crystal, case, functional, remark, "log10 of the net rate per site in s⁻¹, ignoring competing reactions (150 °C)", "log10 of the net rate per site in s⁻¹, ignoring competing reactions (250 °C)", "log10 of the net rate per site in s⁻¹, ignoring competing reactions (350 °C)"
amorphous HfO₂ with 6.7 OH/nm², "reaction [C4H9S]* + ZrCp(NMe2)3 → NMe2* + [C4H9S]Zr(C5H5)(NMe2)2 (ZrCp(NMe2)3 = (cyclopentadienyl)tris(dimethylamido)zirconium) at a full inhibitor layer of butanethiol (bound by BuSH + OH* → C4H9S* + H2O; 3.3 per nm²), less one molecule per cell,, at a gas pressure of 10 Pa, in a 1.19 nm² simulation cell", transition-state theory on ωB97M-V//r2SCAN+rVV10, not checked against measurements; in the adsorbed product the ligand only bridges to the surface; no saddle was found; one patch of a glass that a learned potential made; the products lie above the transition state; with estimated vibrations, -8.5, -9.1, -7.1